Simulation summary

Cs2Rb2P2O7 (C2/m) by r2SCAN => conduction-band density-of-states effective mass 0.45 m_e, effective density of states in the conduction band at 300 K 7.6e+18 cm⁻³, gap to the next-higher conduction band 0.87 eV, effective hole mass 7.3 m_e, m*_DOS,h 8.6 m_e, effective density of states for holes at T = 300 K 6.3e+20 cm⁻³
Cs2RhF6 (I4/mmm) by r2SCAN => B/G 2.50, longitudinal elastic wave velocity (vl) 2.49 km s⁻¹, shear-wave speed cs 1.27 km s⁻¹, Debye velocity 1.42 km s⁻¹, Debye temperature TD 155 K, minimum lattice contribution to the thermal conductivity 0.38 W/m·K
Ag3Zn2F7 (I4/mmm) by r2SCAN => bulk modulus K 86 GPa
Fe3Sn (Pmmn) by r2SCAN => net spin moment with SOC 8.01 μB per formula unit
NiP2TeO8 (P-1) by r²SCAN+U => maximum integrated spin magnetization within an atomic sphere 1.68 μ_B
Mn2FeWO6 (P1) by HSE06 => calculated Eg (direct) 2.25 eV, calculated Eg (with SOC) 2.11 eV
Na2UI6 (R-3) by HSE06 => calculated VBM–CBM gap 2.6 eV
Ba2AuIn2 (Amm2) by r2SCAN => number of electrons in occupied 5p states per In atom 2.6, In 5p-band center vs. EF (occupied states) -1.46 eV